Calculated properties

Sn₆CoY₂ (Cmmm, orthorhombic) | r2SCAN meta-GGA | imaginary dielectric function ε_2 (interband only) at 0.5 eV 58 | imaginary dielectric function ε_2 (interband only) at 0.75 eV 35 | imaginary dielectric function ε_2 (interband only) at 1 eV 24 | imaginary dielectric function ε_2 (interband only) at 1.25 eV 21 | imaginary dielectric function ε_2 (interband only) at 1.5 eV 24 | imaginary dielectric function ε_2 (interband only) at 2 eV 26
Y3NiPd2In3 (P-62m) | r2SCAN meta-GGA | unscreened Drude ħω_p 3.76 eV | smallest principal value of unscreened ħω_p 3.03 eV | lowest plasmon energy 13.08 eV | total solar absorptance of an opaque surface 44 % | luminous transmittance of a 10 nm thick film 24 % | spectral width of the hyperbolic regime 0.00 eV
CaBa₁₄Na₂₁N₆ (C2/m, monoclinic) | r2SCAN meta-GGA | formation energy from the elements -0.3 eV/atom
NiCuSe₂ (P1̄, triclinic) | r2SCAN meta-GGA | D(E_F) 0.37 per eV per atom